DFT results

[MACE-MPA-0 (machine-learned potential)] K5Sr2Sb3 (space group I4/mmm): K_0 = 16 GPa
[GGA-PBEsol] Sc2Fe17C3 (space group R-3m), -1.2% uniaxial strain along [0001]: mean strain normal to the load axis = 0.250 %
[GGA-PBE] Ba2SrTi3O9 (space group P4/mmm), +1% uniaxial strain along [001]: mean strain normal to the load axis = -0.252 %
[GW (G₀W₀@LDA)] 3C-SiC (space group F-43m), +0.5% biaxial strain in the (001) plane: theoretical VBM–CBM gap = 2.2 eV [observed: unstrained SiC (3C, F-43m): band gap = 2.4 eV (indirect)]
[PBE+U] CuFe2Sb2O8 (space group P-1): magnetic moment = 0.0 μ_B/atom
[DFT-LDA] BiAuNAs (space group R3m), P = 3 GPa: N(E_F) = 0.691 states/eV per atom, avg. Fermi velocity v_F = 3.719 10⁵ m/s
[GGA-PBE] Cd3Zn3S4Se2 (space group P3m1), -3% biaxial strain in the (0001) plane, other dimensions held: reciprocal of the direction-averaged inverse hole effective mass = 0.407 m0, E_strain = 19.41 meV per atom, half-trace of the in-plane stress tensor (compression negative) = -4.267 GPa
[GGA-PBE] NbSi₂C₃ (space group Imm2): volume = 12 Å3/atom
[GGA-PBE] W₃ReO₁₂ (space group Amm2): volume = 14 Å3/atom
[PBE+D3(BJ)] LaTe2 (space group P4/nmm): formation energy from the elements = -1.4 eV atom⁻¹
[GGA-PBEsol] HgZnSe2 (space group P3m1): volume = 26 Å3/atom
[DFT-LDA] HfSnI8 (space group P2) (remark: without LO-TO splitting): highest-frequency Γ mode without LO–TO splitting = 186 1/cm
[r²SCAN] Sc₂GaAlO₆ (space group P6̄m2): conduction-band effective mass = 0.58 m0
[PET-OMAD-S+D3(BJ) (machine-learned potential)] MoSTe (space group R3m), (0001) in-plane biaxial strain of +3%, no out-of-plane cell relaxation (remark: without LO-TO splitting): highest-frequency Γ mode without LO–TO splitting = 395 1/cm
[GGA-PBEsol] stannous sulfide (SnS), atomically thin sheet, in-plane strain: -0.75%, biaxial (remark: doubtful): conduction-band effective mass = 0.15 m0
[SevenNet-0 (machine-learned potential)] HfNiGe₂Si₂ (space group F222): formation energy from the elements = -0.2 eV atom⁻¹